First-principles data

Calculations on Cd5SSeTe3 (space group R3m) (R3m order with 29% unlike pairs) with SevenNet-l3i5 (machine-learned potential) yield an energy difference ΔE with respect to the R3m arrangement having 14% dissimilar-atom pairs of 1.834 meV/atom.